DFT results

Calculations on triclinic Mg$_{2}$Ga$_{10}$B$_{3}$N$_{3}$P$_{12}$ (P1) (near configuration) with DFT-HSE06 (remark: doubtful) yield a net spin moment of the cell of 0.000 μB.
Calculations on Ta$_{\mathrm{Ti}}$ in orthorhombic CaTiO$_{3}$ (12.5% Ta doping) with AM05 (remark: doubtful) yield a net spin moment of the cell of 0.128 μB and a largest spin moment on one atom of 0.019 μB.
With DFT-r2SCAN, we obtain for a neutral In vacancy (site 1 of 2) in NaScIn2Cl6 (R3) (30-atom cell) a net spin moment of the cell of 1 μB and a largest spin moment on one atom of 0.391 μB.
With DFT-PBEsol, we obtain for V$_{\mathrm{Ca}}^{0}$ in tetragonal CaSiN$_{2}$ (I$\bar{4}$2d) (simulation box of 64 atoms) a net spin moment of the cell of 1.999 μB and a largest spin moment on one atom of 0.119 μB.